{"formula": "Mg4IrNiIn2", "sg": "P-6m2, #187", "xc": "r2SCAN", "enthalpy of formation [eV per atom]": -0.26}
{"formula": "Ca2MnO3", "sg": "Immm, #71", "xc": "HSE06", "maximum local spin moment [Bohr magnetons]": 4.473}
{"formula": "Cd6TeS4Se", "sg": "Cm, #8", "xc": "PBEsol", "remark": "without LO-TO splitting", "highest phonon wavenumber at q = 0 (without LO–TO splitting) [cm⁻¹]": 286}
{"formula": "In4Sb2S3", "sg": "P-3m1, #164", "xc": "HSE06+D3(BJ)", "lowest optical-branch frequency at the BZ center (negative for an imaginary mode) [cm⁻¹]": 28.31}
{"formula": "AsRhF6", "sg": "R-3", "xc": "N12", "remark": "doubtful: it includes the strain energy of another functional's geometry", "enthalpy of formation [eV per atom]": -1.81}
{"formula": "PdNi8", "sg": "I4/mmm, #139", "xc": "PET-OMat-S (machine-learned potential)", "B_0 [GPa]": 197}
{"formula": "rock-salt SrSe", "sg": "Fm-3m, #225", "case": "ε_biax = -1.2% in the (001) plane", "xc": "HSE06", "computed E_gap [eV]": 3.05, "experimental value": "unstrained SrSe (NaCl structure, Fm-3m): band gap 3.81 eV (2 K, indirect, X-Gamma)"}
{"formula": "Cd3Zn2STe4", "sg": "Imm2", "xc": "PBEsol", "remark": "without LO-TO splitting", "highest phonon wavenumber at q = 0 (without LO–TO splitting) [cm⁻¹]": 246}
{"formula": "ZnP2", "sg": "P-3m1, #164", "case": "fixed HgP2 cell", "xc": "rVV10", "lowest optical-branch frequency at the BZ center (negative for an imaginary mode) [cm⁻¹]": -37.57}
{"formula": "HgSn4SeTe4", "sg": "I4mm, #107", "xc": "optB88-vdW", "enthalpy of formation [eV per atom]": -0.27}
{"formula": "MoV4", "sg": "I4/m", "case": "on the lattice of MoFe4", "xc": "r2SCAN", "lowest optical-branch frequency at the BZ center (negative for an imaginary mode) [cm⁻¹]": 225.5}
{"formula": "Pd7Ni", "sg": "Fm-3m, #225", "xc": "EAM (force field)", "isotropic aggregate V_P [km/s]": 4.748, "transverse elastic wave velocity in the polycrystal [km/s]": 2.123, "Debye temperature from elastic constants [K]": 293.3}